Calculated properties

tetragonal MgGa2SnAs4 (I-42m) / optB86b-vdW (remark: doubtful: the gap is so narrow that the bands may be inverted) / reciprocal of the direction-averaged inverse hole effective mass: 0.056 m0
hexagonal Zr2AuC (P6_3/mmc) / PET-OMAD-S (machine-learned potential) / formation energy: -0.76 eV per atom
monoclinic PbLaO2F (P2_1/m) / HSE06 hybrid DFT / calculated direct band gap: 3.833 eV / reciprocal of the direction-averaged inverse hole effective mass: 1.165 m0 / modulus of rigidity (Hill average): 21.06 GPa / isotropic Young's modulus in the Voigt–Reuss–Hill (VRH) scheme: 54.15 GPa / Voigt-Reuss-Hill Poisson ratio ν_VRH: 0.285 / isotropic aggregate VP: 3.267 km s⁻¹
tetragonal ZrPtGa5 (P4/mmm) / PET-OMat-S (machine-learned potential) / average volume per atom: 17.9 Å³/atom